Calculated properties

We ran LAK on r2SCAN geometries on a Zn atom (bonded to 5 O at 2.05 to 2.22 Å) in InGaZnO4 (amorphous) (pristine, quenched model 6) (remark: such values missed their lab check; a learned potential made the glass) and found that its quadrupole coupling C_Q of ⁶⁷Zn is 16.1 MHz.